Computed values

Q: What does MACE-MPA-0 (machine-learned potential) give for Sc₃SbBi₂ (space group P3̄m1)?
A: The second-order elastic constant C44 is 45.60 GPa, the Poisson's ratio ν_H in the Hill approximation is 0.261, the polycrystalline longitudinal sound velocity is 3.945 km s⁻¹, the v_t (polycrystal) is 2.244 km s⁻¹ and the elastic Debye temperature θ_D is 248.5 K.

Task: estimate the r2SCAN result for TaMoN (space group P4/nmm) (remark: without LO-TO splitting).
Answer: highest Γ-point phonon frequency 591 cm^-1

Q: What does PBEsol give for NiSi₂ (space group Fm3̄m)?
A: The lowest zone-center optical phonon frequency (negative if imaginary) is 309.9 cm^-1.

Task: estimate the HSE06 result for In₄GaSb₅ (space group R3m).
Answer: ΔE_f -0.2 eV/atom

Q: What does r2SCAN give for EuFeCoP₂ (space group I4̄m2)?
A: The V/N is 15 Å³ per atom.

Q: What does GFN1-xTB (tight binding) give for In5P4Sb (space group Imm2) (-2.4% biaxial strain in the (100) plane)?
A: The E_strain is 9.589 meV/atom and the mean in-plane stress σ_∥ (positive = tensile) is -2.274 GPa.

Q: What does r2SCAN give for Y2Ir2Cu (space group Immm) (-3% uniaxial strain along [010]) (remark: without LO-TO splitting)?
A: The highest Γ-point phonon frequency is 211 cm^-1.

Task: estimate the PBEsol result for isoferroplatinum (FePt₃) (remark: not the ground state; without LO-TO splitting).
Answer: highest Γ-point phonon frequency 194 cm^-1